Calculated properties

Calculations on WMo (space group Cmmm) (+1% biaxial strain in the (100) plane) with DFT (PBEsol) yield a d_max from W to its first coordination shell of 2.737 Å and an out-of-plane strain ε_⊥ for the (100) orientation of -0.667 %.